HSE06 on r2SCAN geometries run on amorphous In-Zn oxide (In:Zn = 1:3), In atom (bonded to 5 O; 3.46 Å from the defect) at interstitial H (charge -1; as H on metal; nearest metals Zn at 1.7 Å, Zn at 1.8 Å, Zn at 2.4 Å, Zn at 3.0 Å and Zn at 3.3 Å) (remark: such values missed their lab check, which had only other elements; a learned potential made the glass; it may ionize in a larger cell; usually not the lowest form at this charge) finished: ¹¹⁵In NQCC (C_Q) = 156 MHz
HSE06 on r2SCAN geometries run on amorphous In-Ga-Zn oxide (In:Ga:Zn = 4:2:3), In atom (neighbours O at 2.09, 2.19, 2.20 and 2.30 Å; H at 1.76 Å; nearest metal Ga at 3.18 Å; 1.76 Å from the defect) at an O vacancy holding one H (charge -1; as H on metal; the missing O was bonded to 1 In, 1 Ga and 2 Zn; nearest metals Ga at 1.7 Å, Zn at 1.9 Å, Zn at 1.9 Å, In at 2.6 Å and Ga at 3.2 Å) (remark: such values missed their lab check, which had only other elements; a learned potential made the glass; metals trap two of the electrons, and in HSE06 such forms are almost never as stable as charge +1) finished: ¹¹⁵In NQCC (C_Q) = -336 MHz, electric field gradient asymmetry parameter = 0.27
HSE06 on r2SCAN geometries run on indium zinc oxide (amorphous, 2 In per 1 Zn), In atom (bonded to 5 O at 2.03 to 2.22 Å), pristine, quenched model 3 (remark: such values missed their lab check, which had only other elements; a learned potential made the glass) finished: ¹¹⁵In NQCC (C_Q) = 361 MHz
LAK on r2SCAN geometries run on In2O3 with an amorphous structure, In atom (bonded to 6 O; 2.84 Å from the defect) at two interstitial H from a split H2 (charge 0; as one H on metal and a hydroxyl; the metals nearest to either H are In at 1.7 Å, In at 2.7 Å, In at 2.8 Å, In at 2.9 Å and In at 3.2 Å) (remark: such values missed their lab check, which had only other elements; a learned potential made the glass; includes a lasting rearrangement of the glass) finished: ¹¹⁵In NQCC (C_Q) = -283 MHz
r²SCAN run on amorphous In-Ga-Zn-O (In:Ga:Zn = 4:1:1), In atom (bonded to 5 O; to 6 O without the defect; 2.57 Å from the defect) at an O vacancy holding two H (charge +2; as one H on metal and a hydroxyl; the missing O was bonded to 4 In; nearest metals In at 2.1 Å, In at 2.3 Å, In at 2.5 Å, In at 2.6 Å and Ga at 3.3 Å) (remark: such values missed their lab check, which had only other elements; a learned potential made the glass) finished: ¹¹⁵In NQCC (C_Q) = -286 MHz, electric field gradient asymmetry parameter = 0.26
r²SCAN run on low-density a-InGaZnO4 model with ρ = 5.24 g·cm⁻³, In atom (bonded to 5 O; 3.94 Å from the defect) at an O vacancy with one H 2.4 Å away (charge -1; as H on metal; the missing O was bonded to 1 Ga and 2 Zn; the metals nearest to the vacant site are Zn at 1.5 Å, Ga at 1.6 Å, Zn at 1.6 Å, Zn at 3.5 Å and Ga at 3.6 Å) (remark: such values missed their lab check, which had only other elements; a learned potential made the glass; metals trap two of the electrons, and in HSE06 such forms are almost never as stable as charge +1) finished: ¹¹⁵In NQCC (C_Q) = -208 MHz, electric field gradient asymmetry parameter = 0.77
r²SCAN run on amorphous In-Ga oxide (In:Ga = 2:1), In atom (with a share of the trapped electrons; neighbours O at 2.14, 2.20, 2.20 and 2.25 Å; nearest metal In at 3.13 Å; 1.84 Å from the defect) at an O vacancy (charge 0; the missing O was bonded to 4 In; nearest metals In at 1.8 Å, In at 1.9 Å, In at 2.4 Å, In at 2.5 Å and Ga at 3.5 Å) (remark: such values missed their lab check, which had only other elements; a learned potential made the glass) finished: ¹¹⁵In NQCC (C_Q) = 162 MHz, electric field gradient asymmetry parameter = 0.73
HSE06 on r2SCAN geometries run on amorphous In-Ga-Zn-O (In:Ga:Zn = 3:1:1), In atom (bonded to 6 O at 2.15 to 2.28 Å), pristine, quenched model 6 (remark: such values missed their lab check, which had only other elements; a learned potential made the glass) finished: ¹¹⁵In NQCC (C_Q) = -111 MHz
r²SCAN run on amorphous In-Ga oxide (In:Ga = 3:1), In atom (bonded to 5 O; to 6 O without the defect; 2.59 Å from the defect) at an O vacancy (charge 0; the missing O was bonded to 4 In; nearest metals In at 1.7 Å, In at 2.3 Å, In at 2.6 Å, In at 2.7 Å and Ga at 2.9 Å) (remark: such values missed their lab check, which had only other elements; a learned potential made the glass; it may ionize in a larger cell) finished: ¹¹⁵In NQCC (C_Q) = 172 MHz, electric field gradient asymmetry parameter = 0.25
r²SCAN run on indium gallium oxide (amorphous, 1 In per 2 Ga), In atom (bonded to 5 O; to 6 O without the defect; 3.51 Å from the defect) at an O vacancy (charge +2; the missing O was bonded to 2 Ga; nearest metals Ga at 2.2 Å, Ga at 2.7 Å, Ga at 2.9 Å, In at 3.4 Å and In at 3.5 Å) (remark: such values missed their lab check, which had only other elements; a learned potential made the glass) finished: ¹¹⁵In NQCC (C_Q) = 279 MHz, electric field gradient asymmetry parameter = 0.17
HSE06 on r2SCAN geometries run on amorphous In-Ga oxide (In:Ga = 1:1), In atom (with a share of the trapped electrons; neighbours O at 2.08, 2.23, 2.29 and 2.34 Å; nearest metal In at 2.87 Å; 2.04 Å from the defect) at an O vacancy holding one H (charge -1; as H on metal; the missing O was bonded to 4 In; nearest metals In at 2.0 Å, In at 2.1 Å, In at 2.3 Å, In at 2.4 Å and In at 3.8 Å) (remark: such values missed their lab check, which had only other elements; a learned potential made the glass; it may ionize in a larger cell; metals trap two of the electrons, and in HSE06 such forms are almost never as stable as charge +1) finished: ¹¹⁵In NQCC (C_Q) = -404 MHz, electric field gradient asymmetry parameter = 0.76
LAK on r2SCAN geometries run on amorphous In-Ga-Zn oxide (In:Ga:Zn = 1:1:2), In atom (bonded to 6 O; to 5 O without the defect; 3.43 Å from the defect) at an O vacancy (charge +2; the missing O was bonded to 4 In; nearest metals In at 2.3 Å, In at 2.4 Å, In at 2.4 Å, Zn at 2.8 Å and In at 3.3 Å) (remark: such values missed their lab check, which had only other elements; a learned potential made the glass; includes a lasting rearrangement of the glass; the sign means little, as η is near 1) finished: ¹¹⁵In NQCC (C_Q) = 257 MHz
HSE06 on r2SCAN geometries run on indium gallium oxide (amorphous, 1 In per 5 Ga), In atom (bonded to 5 O; 2.91 Å from the defect) at an O vacancy (charge +2; the missing O was bonded to 3 Ga; nearest metals Ga at 1.6 Å, Ga at 2.0 Å, Ga at 2.1 Å, In at 2.9 Å and Ga at 3.6 Å) (remark: such values missed their lab check, which had only other elements; a learned potential made the glass) finished: ¹¹⁵In NQCC (C_Q) = 265 MHz
r²SCAN run on indium zinc oxide (amorphous, 5 In per 1 Zn), In atom (bonded to 6 O at 2.13 to 2.28 Å) (the higher in coupling of 2 such), pristine, quenched model 5 (remark: such values missed their lab check, which had only other elements; a learned potential made the glass) finished: ¹¹⁵In NQCC (C_Q) = 207 MHz, electric field gradient asymmetry parameter = 0.57
HSE06 on r2SCAN geometries run on amorphous In-Ga-Zn oxide (In:Ga:Zn = 2:1:2), In atom (bonded to 6 O; 2.65 Å from the defect) at interstitial H (charge +1; as a hydroxyl; nearest metals Zn at 2.5 Å, Zn at 2.5 Å, Ga at 2.5 Å, In at 2.7 Å and In at 3.2 Å) (remark: such values missed their lab check, which had only other elements; a learned potential made the glass) finished: ¹¹⁵In NQCC (C_Q) = -134 MHz
LAK on r2SCAN geometries run on amorphous In-Ga-Zn-O (In:Ga:Zn = 2:3:1), In atom (bonded to 6 O; 3.60 Å from the defect) at an O vacancy (charge +2; the missing O was bonded to 2 In, 1 Ga and 1 Zn; nearest metals In at 2.1 Å, Ga at 2.2 Å, In at 2.3 Å, Zn at 2.6 Å and In at 3.2 Å) (remark: such values missed their lab check, which had only other elements; a learned potential made the glass) finished: ¹¹⁵In NQCC (C_Q) = -120 MHz
LAK on r2SCAN geometries run on amorphous In-Zn oxide (In:Zn = 1:2), In atom (bonded to 6 O; to 5 O without the defect; 3.86 Å from the defect) at interstitial H (charge -1; as a hydroxyl; nearest metals Zn at 2.5 Å, Zn at 2.5 Å, In at 2.7 Å, In at 2.9 Å and Zn at 3.0 Å) (remark: such values missed their lab check, which had only other elements; a learned potential made the glass; it may ionize in a larger cell; metals trap two of the electrons, and in HSE06 such forms are almost never as stable as charge +1; includes a lasting rearrangement of the glass) finished: ¹¹⁵In NQCC (C_Q) = 91 MHz
HSE06 on r2SCAN geometries run on amorphous In-Ga-Zn-O (In:Ga:Zn = 5:1:3), In atom (bonded to 5 O at 2.07 to 2.17 Å), pristine, quenched model 6 (remark: such values missed their lab check, which had only other elements; a learned potential made the glass) finished: ¹¹⁵In NQCC (C_Q) = -224 MHz
LAK on r2SCAN geometries run on amorphous In-Ga-Zn-O (In:Ga:Zn = 3:1:2), In atom (bonded to 4 O; to 5 O without the defect; 3.29 Å from the defect) at an O vacancy with one H 2.1 Å away (charge -1; as H on metal; the missing O was bonded to 3 In; the metals nearest to the vacant site are In at 1.8 Å, In at 2.1 Å, In at 2.5 Å, In at 3.7 Å and In at 3.7 Å) (remark: such values missed their lab check, which had only other elements; a learned potential made the glass; the structure isn't a minimum in HSE06; it may ionize in a larger cell; metals trap two of the electrons, and in HSE06 such forms are almost never as stable as charge +1) finished: ¹¹⁵In NQCC (C_Q) = 280 MHz
LAK on r2SCAN geometries run on amorphous In-Ga-Zn-O (In:Ga:Zn = 10:1:1), In atom (bonded to 5 O; 3.51 Å from the defect) at an O vacancy holding one H (charge -1; as H on metal; the missing O was bonded to 4 In; nearest metals In at 1.7 Å, In at 1.9 Å, In at 2.6 Å, In at 2.6 Å and In at 4.0 Å) (remark: such values missed their lab check, which had only other elements; a learned potential made the glass; it may ionize in a larger cell; metals trap two of the electrons, and in HSE06 such forms are almost never as stable as charge +1) finished: ¹¹⁵In NQCC (C_Q) = 313 MHz
HSE06 on r2SCAN geometries run on indium zinc oxide (amorphous, 1 In per 1 Zn), In atom (bonded to 4 O and 1 H; to 5 O without the defect; 1.83 Å from the defect) at an O vacancy holding one H (charge +1; as H on metal; the missing O was bonded to 1 In and 3 Zn; nearest metals In at 1.8 Å, Zn at 2.1 Å, Zn at 2.3 Å, Zn at 3.1 Å and Zn at 3.3 Å) (remark: such values missed their lab check, which had only other elements; a learned potential made the glass; includes a lasting rearrangement of the glass) finished: ¹¹⁵In NQCC (C_Q) = 139 MHz
LAK on r2SCAN geometries run on amorphous In-Ga-Zn oxide (In:Ga:Zn = 2:1:3), In atom (bonded to 6 O; 3.72 Å from the defect) at interstitial H (charge -1; as a hydroxyl; nearest metals Zn at 2.5 Å, Zn at 2.6 Å, Zn at 2.6 Å, Ga at 2.7 Å and In at 2.7 Å) (remark: such values missed their lab check, which had only other elements; a learned potential made the glass; it may ionize in a larger cell; metals trap two of the electrons, and in HSE06 such forms are almost never as stable as charge +1) finished: ¹¹⁵In NQCC (C_Q) = -207 MHz
HSE06 on r2SCAN geometries run on amorphous In-Ga-Zn-O (In:Ga:Zn = 3:2:1), In atom (bonded to 6 O at 2.12 to 2.23 Å), pristine, quenched model 5 (remark: such values missed their lab check, which had only other elements; a learned potential made the glass) finished: ¹¹⁵In NQCC (C_Q) = 135 MHz